Calculated properties

## Sc2Ti3B2C4 (P63/mmc), (11-22) surface
r²SCAN results
workfunction: 3.22 eV

## trigonal In2Zr2Na2N(0001) surface (P-3m1)
r2SCAN+rVV10 results
workfunction: 3.45 eV

## tetragonal Os5Nd4BaSi15(120) surface (I4)
r²SCAN results
workfunction: 4.02 eV

## hexagonal Zr2BN(0001) surface (P63/mmc)
r²SCAN results
workfunction: 4.61 eV

## tetragonal TlAuPd2(212) surface (P4/mmm)
r²SCAN results
workfunction: 4.53 eV

## trigonal ZnPt2(0001) surface (P-3m1)
r²SCAN results
workfunction: 5.12 eV

## CsSc3ReRuSn (I4/mmm), (001) surface
r²SCAN results
workfunction: 1.06 eV

## orthorhombic Sn3NiPr(110) surface (Cmmm), no spin
r²SCAN results
workfunction: 4.20 eV

## KSc2Hf4B10O2 (P-6m2), (0001) surface
r²SCAN results
workfunction: 2.58 eV

## Nb3S5 (P42/n), (001) surface
r²SCAN results
workfunction: 4.87 eV

## orthorhombic VIrO4(010) surface (Cmmm)
r²SCAN results
workfunction: 6.28 eV

## monoclinic Mn5Si(11-2) surface (C2/m)
r²SCAN results
workfunction: 4.54 eV

## tetragonal Cu2MgSi2(213) surface (I4/mmm)
GGA-PBEsol results
workfunction: 4.39 eV

## orthorhombic CoFe3Sc2(011) surface (Cmcm)
r²SCAN results
workfunction: 3.30 eV

## Ti6N7 (R-3), (02-21) surface
r²SCAN results
workfunction: 3.50 eV

## tetragonal PbGa3ZnNi4(001) surface (P4/nmm), no spin
GGA-PBEsol results
workfunction: 3.97 eV

## TaGa2Al (I4/mmm), (110) surface
r²SCAN results
workfunction: 4.04 eV

## trigonal Sc6Tl2Sb3Te6(0001) surface (P-31m)
GGA-PBEsol results
workfunction: 3.86 eV

## A15 NiV3(211) surface
r²SCAN results
workfunction: 4.01 eV

## tetragonal Zr2Ge(001) surface (I4/mcm)
r²SCAN results
workfunction: 4.18 eV

## hexagonal WB3 (tungsten triboride) (P63/mmc), (10-10) surface
r²SCAN results
workfunction: 5.81 eV

## tetragonal Zr3Se(211) surface (P42/n)
r²SCAN results
workfunction: 3.59 eV

## monoclinic Mo2Ti2N5(010) surface (C2/m)
r²SCAN results
workfunction: 3.57 eV

## LaGa6 (Cmcm), (010) surface
r²SCAN results
workfunction: 3.75 eV

## monoclinic Zr10C9(11-1) surface (C2/c)
r²SCAN results
workfunction: 2.72 eV

## tetragonal RhNiAs(111) surface (P4/nmm), no spin
r2SCAN+rVV10 results
workfunction: 4.99 eV

## NbPt (Pmmm), (016) surface
r²SCAN results
workfunction: 4.76 eV

## orthorhombic PtNiW(210) surface (Pnma), no spin
r²SCAN results
workfunction: 5.22 eV

## NiIr3 (P63/mmc), (20-21) surface
r²SCAN results
workfunction: 5.33 eV

## CuAl (Pnma), (001) surface
r²SCAN results
workfunction: 4.70 eV

## monoclinic Cu7V6Li(001) surface (C2/m)
r²SCAN results
workfunction: 3.24 eV

## PdPt5 (Cmmm), (111) surface
r²SCAN results
workfunction: 5.24 eV